DFT (r2SCAN) predicts that Ni2BeSi2 (P-3m1) has a D_calc of 5.41 g cm⁻³, a crystal binding energy relative to isolated atoms of 4.96 eV per atom and a DOS at E_F of 0.21 per eV per atom.
DFT (PBEsol) gives PbZrS3 (Pnma) a D_calc of 5.77 g cm⁻³.